Calculated properties

Compound  Space group  Case  Method  Nearest-neighbour W–P distance, charge state +3 [Å]  Nearest-neighbour W–Al distance, charge state +2 [Å]  Nearest-neighbour W–Al distance, charge state +1 [Å]  Nearest-neighbour W–Al distance, charge state 0 [Å]
InAl3P4  P-43m  interstitial W, an ordered alloy  hybrid DFT (HSE06)  2.63  2.57  2.55  2.54